DFT results

SiCl2OCH(CH3)2* dissociation to SiClOCH(CH3)2* and Cl* on C54-phase TiSi2(131) with mixed Si/Ti termination (indexed with a < b < c); rev-vdW-DF2; Si-Cl bond length in the transition state (breaking bond) 2.66 Å; magnitude of the imaginary vibrational wavenumber at the saddle point, slab kept rigid 84 cm-1; net Bader charge of the adsorbate at the transition state -0.81 e; zero-point vibrational energy correction to the forward reaction barrier -0.01 eV
reaction SiH3Cl* → SiH3* + Cl* on Si-terminated CoSi2(111) precovered with 0.7 iPr-dad per nm², 1.49 nm² cell, iPr-dad: 1,4-diisopropyl-1,4-diazabutadiene; rev-vdW-DF2; Si-Cl bond length in the transition state (breaking bond) 2.36 Å; magnitude of the imaginary vibrational wavenumber at the saddle point, slab kept rigid 165 cm-1; net Bader charge of the adsorbate at the transition state -0.32 e; zero-point vibrational energy correction to the forward reaction barrier -0.04 eV
SiHCl3(ads) → SiHCl2(ads) + Cl(ads) on Si-terminated tetragonal MoSi2(112), (CH3)3CN-precovered at 2.4 nm⁻², supercell area of 1.65 nm²; rev-vdW-DF2 (remark: the barrier may be too low, as DFT didn't follow the whole path); Si-Cl bond length in the transition state (breaking bond) 2.95 Å; magnitude of the imaginary vibrational wavenumber at the saddle point, slab kept rigid 147 cm-1; net Bader charge of the adsorbate at the transition state -0.69 e; zero-point vibrational energy correction to the forward reaction barrier -0.04 eV
reaction SiHCl3* → SiHCl2* + Cl* on Si-terminated IrSi(011) (axes b < a < c) precovered with 2.5 CH2CHCH2 per nm², supercell area of 1.57 nm²; rev-vdW-DF2 (remark: the barrier may be too high, as the path starts above the reactants' lowest state; the layer rearranges into a higher form than its reference, and a lower one may exist; the saddle is mainly another motion than the bond's breaking; further bonds break past the saddle); Si-Cl bond length in the transition state (breaking bond) 2.13 Å; magnitude of the imaginary vibrational wavenumber at the saddle point, slab kept rigid 127 cm-1; net Bader charge of the adsorbate at the transition state -0.16 e; zero-point vibrational energy correction to the forward reaction barrier -0.07 eV